Calculated properties

* In3PAsSb (Imm2), (100) surface, 8.9 Å film: PBE surface formation energy 0.41 J/m²
* Hf2TiSnS8 (Cm): PBE+D3(BJ) electron effective mass 0.52 m0
* Ga₂S₂Se (010) surface (Cc), 13.1 Å film: PBEsol VBM depth below vacuum 6.04 eV
* hexagonal zinc selenide (112̄0) surface, 7.9 Å film: PBEsol calculated minimum direct band gap 2.157 eV [lab value: bulk ZnSe (wurtzite, P63mc): band gap = 2.83 eV (300 K, direct)]
* trigonal tellurium (P3₁21), arsenic substitutional, 1 in 27: PET-MAD-S 1.6+D3(BJ) (machine-learned potential) substitution energy 0.36 eV
* tetragonal lanthanum dicarbide (110) surface, 14.0 Å film: LDA WF 2.78 eV
* In₅N₄As (100) surface (Imm2), 3.7 Å film: PBE mean NN distance 2.140 angstrom, slab thickness between the outermost nuclei 4.640 angstrom, minimum distance between any two atoms 2.084 angstrom
* AlCu (R-3m): PBEsol electronic density of states near the Fermi level (within about 0.4 eV) 0.327 states/eV per atom